Calculated properties

- Cd1 S2 Zn1 [I-42d, tetragonal]: the study of doping limits (r2SCAN, against HSE06's band edges) E_CBM − E_pin for n-type doping -0.42 eV, E_pin(p-type) − E_VBM -0.14 eV
- kesterite Ag2ZnSnTe4: the study of doping limits (r2SCAN, against HSE06's band edges) E_CBM − E_pin for n-type doping 0.14 eV, E_pin(p-type) − E_VBM -0.10 eV, larger of the n-type and p-type doping limits 0.14 eV
- Cu1 F1 S1 Sr1 [P4/nmm, tetragonal]: the study of doping limits (r2SCAN+rVV10, against HSE06's band edges) E_CBM − E_pin for n-type doping 1.93 eV
- As1 Cd1 In1 S1 [R3m, rhombohedral]: the study of doping limits (r2SCAN+rVV10, against HSE06's band edges) E_CBM − E_pin for n-type doping -0.53 eV, minimum of the electron and hole doping limits -0.53 eV